Calculated properties

## ordered Mg0.125Zn0.875S0.875Se0.125 (space group P3m1)
r2SCAN+rVV10 results
theoretical widest gap in the density of states around E_F: 2.236 eV
theoretical energy gap between occupied and unoccupied states: 2.236 eV